First-principles data

* MnAg<sub>2</sub> (#12), biaxially strained by +1% in the (010) plane: DFT (r2SCAN) net spin moment 0.00 μB/atom
* PbGe<sub>13</sub>Si<sub>2</sub> (#156): PET-OMAD-S (machine-learned potential) ΔH<sub>f</sub> 0.07 eV atom⁻¹
* ordered GaSe<sub>0.75</sub>S<sub>0.25</sub> (#186), under an applied pressure of 3 GPa: HSE06+D3 theoretical band gap E<sub>g</sub> 1.66 eV
* Mn<sub>2</sub>PdAuSb<sub>2</sub> (#115): DFT (r2SCAN) mean density of states in a window of roughly ±0.2 eV centred on E<sub>F</sub> 0.197 states/eV per atom, spin polarisation of the electronic states near the Fermi level 65.45 %, highest spin magnetic moment among all atomic sites 4.284 μB
* Mo2Se3Te (P-1), P-1 order with 46% unlike pairs: rVV10 longitudinal sound velocity v<sub>l</sub> (polycrystalline) 3.315 km/s, polycrystalline transverse sound velocity 1.749 km/s, θ<sub>D</sub>^el 204.6 K
* O (C2/m): TASK (remark: doubtful) electron band mass 1.82 m_0
* AgCo<sub>4</sub>Ni<sub>3</sub> (#156): DFT (r2SCAN) net spin moment 1.14 μB/atom
* Zr<sub>4</sub>Hg (#12): PET-OMat-S (machine-learned potential) V/N 22.8 Å^3/atom